DFT results

hexagonal Ti7CrGa4 in P63/mmc, No. 194
functional: r²SCAN
largest atomic magnetic moment: 3.12 μB
spontaneous magnetization: 0.09 T
absolute value of the spin polarization at EF: 24 %
FM stabilisation energy against the most favourable competing order: -93 meV per magnetic atom

hexagonal Re3FeIr2 in P-6m2, No. 187
functional: r²SCAN
largest atomic magnetic moment: 2.65 μB
spontaneous magnetization: 0.00 T
absolute value of the spin polarization at EF: 0.00 %
FM stabilisation energy against the most favourable competing order: -211 meV per magnetic atom

MgTe2I6 in Fddd
functional: r²SCAN+rVV10
crystallographic density Dx: 4.43 g/cm^3
E_hull (compound itself excluded from the hull): 150 meV atom⁻¹
E_coh per atom: 2.06 eV atom⁻¹

V2CoH6 in I4/mmm
functional: r²SCAN
shear modulus of elasticity: 56 GPa
elastic modulus (E): 147 GPa